Simulation summary

Crystal & Symmetry & System & Functional & Remark & Result \\
\hline
Rh-In-Sn compound Rh$_2$In$_2$Sn & P$\bar{3}$m1 & - & PET-OMAD-S (machine-learned potential) & - & shear modulus (Hill average) 48.80 GPa; Young's modulus (Hill average) 129.5 GPa; elastic constant C11 187.2 GPa; elastic constant C12 98.94 GPa; elastic constant C13 84.52 GPa; elastic constant C33 207.8 GPa \\
Sc-Hf-Cu-Ga compound ScHfCuGa & F$\bar{4}$3m & - & DFT (r2SCAN) & - & lattice constant a 6.552 Å \\
Pt-Pd-Zn compound Pt$_4$Pd$_5$Zn & Pmmm & - & DFT (r2SCAN) & - & volume 14.9 Å³ per atom \\
Ti-Pt-Pd compound Ti$_2$Pt$_2$Pd & P4/mbm & iridium substitutional on platinum, 1 of 12 replaced & DFT (LDA) & - & density of states within about 0.4 eV of the Fermi level 0.739 states/eV per atom \\
niobium zirconium boride Nb$_2$Zr$_2$B$_3$ & C2/m & - & DFT (r2SCAN) & - & elastic Debye temperature 542.0 K \\
La5CoAu2 & Pbam & (010) surface, 12.4 Å film & r2SCAN+rVV10 & - & surface energy 0.99 J/m² \\
Eu2SiS4 & P21/m & Lu substituting for Eu (site 2 of 2), 25% Lu & DFT (PBEsol) & doubtful & net spin moment of the cell 20.68 μB; largest spin moment on one atom 6.800 μB \\
4H-SnS$_2$ & - & tellurium substitutional on sulfur (site 2 of 2), 1 of 16 replaced & PET-MAD-S 1.6+D3(BJ) (machine-learned potential) & - & substitution energy 1.00 eV \\
SrAu2AgZn2 & P-3m1 & - & BLYP & doubtful & density of states within about 0.4 eV of the Fermi level 0.396 states/eV per atom \\
Ru2RhCo5 & P3m1 & Ni substituting for Co (next to 12 Co), 20% Ni & DFT (PBEsol) & doubtful & lattice constant a 2.591 Å; lattice constant c 16.11 Å; mean distance from the doped site to its 12 nearest neighbours 2.517 Å; change in volume per atom 0.203 % \\
Ca-Zn-Al-Sn compound Ca$_3$ZnAl$_3$Sn$_2$ & P31m & neutral missing aluminum atom, periodic cell with 27 atoms & DFT (PBEsol) & - & density of states within about 0.4 eV of the Fermi level 0.327 states/eV per atom \\
Mg-Sc-Ni compound MgScNi$_4$ & F$\bar{4}$3m & neutral missing magnesium atom, periodic cell with 24 atoms & revTPSS & - & density of states within about 0.4 eV of the Fermi level 0.861 states/eV per atom \\